{"formula": "hexagonal ruthenium", "sg": "P63/mmc", "case": "solute element Co at the (0001)-oriented free surface, dense-packed B step with triangular microfacets, non-reconstructed (01-19) vicinal with an A-B-A-B step sequence and 10.5 Å mean step spacing, step-bound Co_ad, one every 8.1 Å of step", "xc": "RPBE on rescaled PBEsol geometries", "atomic magnetic moment of cobalt [μB]": 1.8}